First-principles data

RPBE//rev-vdW-DF2 predicts that the reaction (CH3)2NNH2* → N(CH3)2* + NH2* on Ru(0001) precovered with 1.9 (EtCp) per nm² (1.59 nm² surface supercell) (remark: any barrier to entering the layer is left out) has an energy of the transition state relative to the gas-phase reactant of 0.77 eV.
r2SCAN+rVV10//rev-vdW-DF2 gives the reaction MoOCl4* → MoCl4* + O* on Mo(110) precovered with 5.3 Cl per nm² (1.12 nm² cell) (remark: the same calculation in rev-vdW-DF2 missed its lab check on clean surfaces' barriers; the saddle has no imaginary mode on a rigid slab; the layer rearranges into a higher form than its reference, and a lower one may exist; the barrier may be too low, as DFT didn't follow the whole path) an energy of the transition state relative to the gas-phase reactant of -4.70 eV and an energy of the transition state less that on the clean surface, both relative to the gas of 1.91 eV.